At the LDA level, Mo3ReS5Te3 (space group Pm) (remark: doubtful: it includes the strain energy of another functional's geometry) shows a ΔE_f of -0.59 eV/atom. According to PBEsol+D3(BJ), HgZnSeTe (space group P3m1) (remark: doubtful: it includes the strain energy of another functional's geometry) has a ΔE_f of -0.24 eV/atom. At the GGA-PBE level, CSi2 (space group C2/m) shows a ΔE_f of 0.22 eV/atom. According to MACE-MPA-0+D3(BJ) (machine-learned potential), a 2D sheet of orthorhombic antimony selenide (space group Pnma) (number of layers: 1) has a ΔE_f of -0.16 eV/atom. According to SevenNet-l3i5 (machine-learned potential), monoclinic Mo2WGe4Si2 (space group C2/m) has a ΔE_f of -0.19 eV/atom. According to GGA-PBEsol, trigonal Nb2CN (space group P3m1) has a ΔE_f of -0.41 eV/atom. At the GGA-PBE level, orthorhombic NiPdTi2Si2 (space group Pmc21) shows a ΔE_f of -0.84 eV/atom. According to PET-OMat-S (machine-learned potential), monoclinic Na5Cl3I2 (space group C2/m) has a ΔE_f of -1.69 eV/atom. According to PET-OMat-S+D3(BJ) (machine-learned potential), monoclinic W2MoSe3Te3 (space group Cm) has a ΔE_f of -0.35 eV/atom. According to SCAN, tetragonal GaPSe4 (space group I-4) (remark: doubtful: it includes the strain energy of another functional's geometry) has a ΔE_f of -0.32 eV/atom. According to LDA, tetragonal InSc2YN4 (space group I-4m2) (remark: doubtful: it includes the strain energy of another functional's geometry) has a ΔE_f of -1.85 eV/atom. At the MACE-MPA-0 (machine-learned potential) level, a 2D sheet of Ta2PdS3Te2Se shows a ΔE_f of -0.66 eV/atom. According to PBE+D3(BJ), TaNbO2S2 (space group Cm) has a ΔE_f of -1.72 eV/atom. According to vdW-DF-C09, monoclinic AlGaIn2Sb3As (space group Cm) has a ΔE_f of -0.09 eV/atom. According to MACE-MPA-0 (machine-learned potential), rhombohedral AgCoAs4 (space group R-3m) has a ΔE_f of 0.09 eV/atom. According to PET-OMAD-S (machine-learned potential), rhombohedral HfSiC2 (space group R3m) has a ΔE_f of 0.00 eV/atom.